Simulation summary

Formula	Method	200 °C forward rate constant, log10(k/s⁻¹)	300 °C forward rate constant, log10(k/s⁻¹)	400 °C forward rate constant, log10(k/s⁻¹)	log₁₀(k_−1/s⁻¹), reverse step, per site with θ = 1 for each reacting adsorbate, T = 300 °C
the reaction PF2O* → PF2* + O* on Ru(0001)	harmonic transition-state theory on RPBE//rev-vdW-DF2	0.3	2.5	4.0	0.3